DFT results

ordered Cd0.5Zn0.5Te (P3m1, No. 156) was studied in DFT-PBEsol, where its cell volume per atom equals 30.8 Å³/atom.